Calculated properties

HfGa5 (Cmmm) by DFT (LDA) → density of states within about 0.2 eV of the Fermi level 0.445 states/eV per atom
ScGa2AlN4 (Pmm2), +1% uniaxial strain along [100] by SevenNet-l3i5 (machine-learned potential) → energy relative to the unstrained cell 0.832 meV/atom, uniaxial stress, positive in tension 2.167 GPa
magnesium orthogermanate (Mg2GeO4) (Imma, #74) by rigid-ion Morse (force field) → lowest optical phonon at the zone centre (negative if imaginary) 150.9 cm⁻¹
ScAgSiSn (Pmmm) by DFT-PBEsol (remark: without LO-TO splitting) → highest zone-center phonon frequency 277 cm⁻¹